Crystal; Symmetry; Case; Method; Remark; Surface energy σ [J/m2]
monoclinic Pb₅CdS₆; C2/m, monoclinic; (100) facet, t_film = 10.1 Å; SCAN; doubtful: it includes the strain energy of another functional's geometry; 0.5
orthorhombic Sc₂PdCuAl₄; Amm2, orthorhombic; (010) facet, t_film = 10.3 Å; DFT (r2SCAN); -; 1.7
Zn4Ga5Al2; C2/m; (001) surface, 12.1 Å film; N12; doubtful: it includes the strain energy of another functional's geometry; 0.9
Co7Cu; Imm2; (100) surface, 3.7 Å film; EAM (force field); -; 2.2
Y3Te2Se; I4/mmm; (100) surface, 8.4 Å film; hybrid DFT (HSE06); doubtful: it includes the strain energy of another functional's geometry; 0.8
monoclinic Nb₂Ti₃C₅; C2/m, monoclinic; (100) facet, t_film = 4.4 Å; PET-OMAD-S (machine-learned potential); -; 4.1
trigonal La₂Ir; P3̄m1, trigonal; (101̄0) facet, t_film = 3.6 Å; PET-OMAD-S (machine-learned potential); -; 1.0
rhombohedral MgPd₆Ga₈; R3̄, rhombohedral; (0001) facet, t_film = 10.3 Å; SevenNet-l3i5 (machine-learned potential); -; 0.8
orthorhombic MgAuAg₃; Cmcm, orthorhombic; (010) facet, t_film = 10.4 Å; hybrid DFT (HSE06); doubtful: it includes the strain energy of another functional's geometry; 0.9
Zn3S2Se; P3m1; (11-20) surface, 5.8 Å film; TPSS; doubtful: it includes the strain energy of another functional's geometry; 0.4
orthorhombic Sr₂FeO₃; Immm, orthorhombic; (001) facet, t_film = 12.4 Å; r²SCAN+rVV10; -; 0.9
orthorhombic Ni₃Ge; Pmmn, orthorhombic; (100) facet, t_film = 8.1 Å; PET-OMat-S (machine-learned potential); -; 1.5